Simulation summary

Crystal; Symmetry; Theory; Remark; Highest Γ-point phonon frequency [cm-1]
orthorhombic LiNb2O5; Cmcm, no. 63; MACE-MPA-0 (machine-learned potential); without LO-TO splitting; 656